Na2MnSnCl6 (R3); r²SCAN+U+rVV10; formation energy relative to the convex hull 39 meV per atom; ρ 2.88 g/cc; spin-orbit-corrected formation energy per atom -1.630 eV atom⁻¹
C<sub>28</sub>H<sub>18</sub>Br<sub>4</sub>CuF<sub>2</sub>N<sub>2</sub>O<sub>2</sub> (C2, no. 5); r²SCAN+rVV10; NN H–C separation 1.08 Å; NN C–O separation 1.29 Å; NN N–C separation 1.29 Å; NN C–F separation 1.35 Å; NN C–C separation 1.38 Å; NN C–Br separation 1.89 Å
Zn<sub>9</sub>Cu<sub>2</sub>Hf<sub>3</sub> (Immm, no. 71); DFT (r2SCAN); absorption cross section per particle volume (C<sub>abs</sub>/V) for a small sphere immersed in water, 400 to 700 nm 19 μm²/μm³; absorption cross section per particle volume (C<sub>abs</sub>/V) for a small sphere immersed in water, 700 to 1350 nm 5.3 μm²/μm³
InRh<sub>2</sub>La<sub>2</sub> (Immm, no. 71); DFT (r2SCAN); CIE L* 75; a* value 2; CIELAB b* (+ yellow, − blue) 0.00; CIE 1976 a,b chroma 2
LaAu11Sn (C2/m); DFT (r2SCAN); unscreened Drude plasma frequency ħω_p 4.26 eV; minimum Drude plasma frequency over polarization directions 3.82 eV; plasmonic quality factor −ε<sub>1</sub>/ε<sub>2</sub> at 633 nm 0.81; solar absorptance at zero transmittance 32 %; visible light transmission (VLT) through a 10 nm film 31 %; hyperbolic bandwidth 0.00 eV
Ag<sub>2</sub>Pd<sub>8</sub>Y (C2/m, no. 12); DFT (r2SCAN); Drude plasma energy ħΩ_p 3.71 eV; rms electron group velocity at E<sub>F</sub> 3.73 ×10⁵ m/s; resistivity–mean free path product (ρλ) 16.3 ×10⁻¹⁶ Ω m²; minimum plasma frequency 3.20 eV; maximum plasma frequency 3.94 eV; ρλ along the most favorable axis 13.8 ×10⁻¹⁶ Ω m²
TlCdIrH<sub>6</sub> (P312, no. 149); r²SCAN shifted to the HSE06 gap with spin–orbit coupling; calculated offset of the absorption onset above the band gap 1.49 eV; lowest photon energy with direct absorption coefficient α<sub>dir</sub> ≥ 10 μm⁻¹ 3.82 eV; direct absorption coefficient at 589 nm 0.00 per μm; ideal PCE at 0.5 μm absorber thickness (direct transitions only) 2.1 %
In<sub>4</sub>Ge (C2/m, no. 12); DFT (r2SCAN); DOS at the Fermi level 0.38 per eV per atom
Zr4AlSi (P4/mcc); DFT (r2SCAN); ⟨V<sub>Bader</sub>⟩(Zr) 19.1 Å^3; ⟨V<sub>Bader</sub>⟩(Al) 22.4 Å^3; ⟨V<sub>Bader</sub>⟩(Si) 22.3 Å^3
Mo<sub>2</sub>LaLiO<sub>8</sub> (I-4, no. 82); DFT (r2SCAN); NN Mo–O separation 1.77 Å; NN Li–O separation 2.46 Å; NN La–O separation 2.47 Å
Rb2KVS4 (Pmmn); DFT (r2SCAN); r2SCAN band gap without spin-orbit coupling 1.60 eV
NiNbON (P4/nmm); DFT (r2SCAN); NN Nb–O separation 2.11 Å; NN Ni–N separation 2.16 Å